Simulation summary

formula & system & method & remark & result \\
\hline
α-cristobalite SiO2(101) with 2.4 OSiMe3 and 2.4 OH per nm² & Si atom (in a molecule with no bond to the surface; bonded to 3 O and C) of intact adsorbed Si(nPr)(OMe)3, coverage 0.61 per nm² & r²SCAN ΔSCF on r²SCAN+rVV10 geometries & not checked against measurements; one of several forms of this termination & core-level Si 2p3/2 binding-energy shift (relative to Si bonded to 3 O and C in gaseous Si(nPr)(OMe)3) -0.29 eV; initial-state part of the Si 2p3/2 shift (relative to Si bonded to 3 O and C in gaseous Si(nPr)(OMe)3) 0.45 eV; final-state (screening) part of the Si 2p3/2 shift (relative to Si bonded to 3 O and C in gaseous Si(nPr)(OMe)3) -0.74 eV \\
hydroxylated m-ZrO$_2$($\bar{1}$11) slab with 4.5 bridge-bonded OH per nm² of surface & Si atom (bonded to 2 H and 2 N, and to O of the surface) of intact adsorbed SiH2(NHtBu)2, coverage 0.75 per nm² & HSE06 ΔSCF on r²SCAN+rVV10 geometries & not checked against measurements; a bond of the surface opens & core-level Si 2p3/2 binding-energy shift (relative to Si bonded to 2 H and 2 N in gaseous SiH2(NHtBu)2) -0.34 eV \\
amorphous HfO2 with 6.7 OH per nm² & Si atom (bonded to 2 C and 2 Cl, and to O of the surface) of intact adsorbed SiMe2Cl2, coverage 0.84 per nm² & HSE06 ΔSCF on r²SCAN+rVV10 geometries & not checked against measurements; one small patch, and a learned potential made the glass; at best metastable, as a reacted form is lower; a bond of the surface opens & core-level Si 2p3/2 binding-energy shift (relative to Si bonded to 2 C and 2 Cl in gaseous SiMe2Cl2) -1.64 eV \\
bare hexagonal La2O3(0001) & Si atom (bonded to 2 C and 2 N, and to O of the surface) of intact adsorbed SiMe2(NMe2)2, coverage 0.83 per nm² & PBEsol ΔSCF on r²SCAN+rVV10 geometries & not checked against measurements; a little less sure, as it converged slowly & core-level Si 2p3/2 binding-energy shift (relative to Si bonded to 2 N and 2 C in gaseous SiMe2(NMe2)2) -0.95 eV \\